Simulation summary

Compound & Symmetry & System & Functional & Result \\
\hline
trigonal LiPdBi$_{2}$ intermetallic & P$\bar{3}$m1 & - & r2SCAN+rVV10 & ρ$_{calc}$ 9.67 g/cc; E$_{hull}$ (compound itself excluded from the hull) 12 meV/atom; cohesive energy 3.15 eV/atom; DOS at the Fermi level 0.32 per eV per atom \\
orthorhombic Al$_{6}$Zr$_{24}$N$_{13}$ (aluminum zirconium nitride) & Amm2 & spin polarisation off & DFT (r2SCAN) & ρ$_{calc}$ 6.23 g/cc; cohesive energy 6.41 eV/atom; DOS at the Fermi level 0.385 per eV per atom \\